Calculated properties

| Formula | Symmetry | System | Method | Result |
|---|---|---|---|---|
| dhcp Co | - | (0001) slab, film 13.9 angstroms in thickness | r²SCAN | DOS near E_F (about ±0.2 eV) 0.640 states/eV per atom; spin polarization near the Fermi level -60.10 %; largest single-site spin moment (m_max) 1.888 Bohr magnetons |
| Au2AgSn | Cmcm | - | PBEsol | DOS near E_F (about ±0.2 eV) 0.297 states/eV per atom |
| RhGe | - | (001) film, about 10 Å thick, with Sb for the outermost Ge | rSCAN | DOS near E_F (about ±0.2 eV) 0.481 states/eV per atom |
| WReS4 | C2/m | sheet, 1 layer | LDA | DOS near E_F (about ±0.2 eV) 0.547 states/eV per atom |